First-principles data

We ran r2SCAN on Ti₂Mo₃Si₃ [Ibam] and found that its colour CIELAB (L*) is 78, its colour CIELAB (a*) is 1, its colour CIELAB (b*) is 3 and its colour CIELAB (C*) is 3. When LaAg₂Sn₂ [P4/nmm] is calculated with r2SCAN, the colour CIELAB (L*) is 78, the colour CIELAB (a*) is 1, the colour CIELAB (b*) is 1 and the colour CIELAB (C*) is 1. We ran r2SCAN on Mg₃Rh₄Sn [P4/mmm] and found that its colour CIELAB (L*) is 79, its colour CIELAB (a*) is -1, its colour CIELAB (b*) is 4 and its colour CIELAB (C*) is 4. We ran r2SCAN on HfTiZn2 [P4/mmm] and found that its colour CIELAB (L*) is 76, its colour CIELAB (a*) is 2, its colour CIELAB (b*) is 1 and its colour CIELAB (C*) is 2. We ran r2SCAN on CuZn₃Ga [Cmcm] and found that its colour CIELAB (L*) is 88, its colour CIELAB (a*) is -1, its colour CIELAB (b*) is -4 and its colour CIELAB (C*) is 4. When ScW2Al4 [I4/mmm] is calculated with r2SCAN, the colour CIELAB (L*) is 75, the colour CIELAB (a*) is 5, the colour CIELAB (b*) is 2 and the colour CIELAB (C*) is 5. We ran r2SCAN on LaScNi₂As₂ [P3̄m1] and found that its colour CIELAB (L*) is 74, its colour CIELAB (a*) is -3, its colour CIELAB (b*) is 3 and its colour CIELAB (C*) is 4. When Ti₂Pd₈As [Immm] is calculated with r2SCAN, the colour CIELAB (L*) is 81, the colour CIELAB (a*) is -2, the colour CIELAB (b*) is 1 and the colour CIELAB (C*) is 2. We ran r2SCAN on TaCu₃Zn₂ [P4/mmm] and found that its colour CIELAB (L*) is 79, its colour CIELAB (a*) is 16, its colour CIELAB (b*) is 22 and its colour CIELAB (C*) is 27. When Ag₅Au [P6̄2m] is calculated with r2SCAN, the colour CIELAB (L*) is 96, the colour CIELAB (a*) is -3, the colour CIELAB (b*) is 10 and the colour CIELAB (C*) is 10. When La3Ni2PtZn3 [P-62m] is calculated with r2SCAN, the colour CIELAB (L*) is 79, the colour CIELAB (a*) is 1, the colour CIELAB (b*) is -1 and the colour CIELAB (C*) is 1. When TaPdCu [P6̄m2] is calculated with r2SCAN, the colour CIELAB (L*) is 80, the colour CIELAB (a*) is -3, the colour CIELAB (b*) is 1 and the colour CIELAB (C*) is 3.